In₃Al₂P₂As₃ in Imm2
functional: PBEsol
calculated energy band gap: 0.67 eV

barium cyanamide (BaCN₂) in R-3m, (0001) plane strained biaxially by +0.5%
functional: SCAN+rVV10
calculated energy band gap: 2.99 eV

Hf4InGaC2 in P-6m2
functional: HSE06
calculated energy band gap: 0.00 eV

CaSnTe₂ in P4/mmm
functional: HSE06
calculated energy band gap: 0.52 eV

Mg₂CuGaS₄ in I-42m
functional: DSH
calculated energy band gap: 3.78 eV

ZrTaSnTe₆ in P3m1
functional: vdW-DF-cx
calculated energy band gap: 0.00 eV

Be₂HgZnSe₄ in P3m1
functional: PBEsol+D3(BJ)
calculated energy band gap: 0.46 eV

Al₂B₄As₃PSb₂ in Cm
functional: HSE06
calculated energy band gap: 1.13 eV